[r2SCAN] amorphous InGaZnO4, In atom (bonded to 5 O; 3.31 Å from the defect) at interstitial H (charge +1; as a hydroxyl; nearest metals Ga at 2.5 Å, In at 2.7 Å, In at 2.8 Å, Ga at 3.1 Å and In at 3.1 Å) (remark: not checked against measurements; a learned potential made the glass; without the cell's charged background, about 0.2 eV higher per unit of positive charge; with the core hole its sign may differ): initial-state In 1s core-level binding energy shift relative to the In average in the defect-free film = -0.13 eV, initial-state In 1s core-level binding energy shift relative to the same atom in the defect-free structure = 0.10 eV